Calculated properties

Task: estimate the PBEsol result for a GaSnTe2(110) slab (No. 123) (9.1 Å film).
Answer: surface formation energy 0.24 J m-2

In the lab, Ta (bcc, Im-3m) shows a mean surface energy of 2.9 J/m² (value for 0 K).
Task: estimate the r²SCAN result for a tantalum(110) slab (No. 229) (14.1 Å film) (remark: doubtful: it includes the strain energy of another functional's geometry).
Answer: surface formation energy 2.53 J m-2

Q: What does r²SCAN give for the (110) surface of Nb4V2C3 (C2/m) (9.0 Å film) (remark: doubtful: it includes the strain energy of another functional's geometry)?
A: The surface formation energy is 3.19 J m-2.

Q: What does PBE give for the (100) surface of β-Ga2O3 (C2/m) (6.0 Å film) (remark: doubtful: it includes the strain energy of another functional's geometry)?
A: The surface formation energy is 0.39 J m-2.

Experimentally, Ag (Fm-3m) has a mean surface energy of 1.14 J/m² (crystal-vapor).
Q: What does LDA give for a silver(111) slab (16.8 Å film) (remark: doubtful: it includes the strain energy of another functional's geometry)?
A: The surface formation energy is 1.13 J m-2.

Q: What does PBE give for the (11-20) surface of SrZrO2 (R3m) (7.3 Å film) (remark: doubtful: it includes the strain energy of another functional's geometry)?
A: The surface formation energy is 0.51 J m-2.

Q: What does rSCAN give for the (11-20) surface of GaAlP2 (P3m1) (7.7 Å film) (remark: doubtful: it includes the strain energy of another functional's geometry)?
A: The surface formation energy is 0.86 J m-2.

Task: estimate the r2SCAN+rVV10 result for a LaCu2Ge2(100) slab (No. 139) (6.4 Å film) (remark: doubtful: it includes the strain energy of another functional's geometry).
Answer: surface formation energy 1.64 J m-2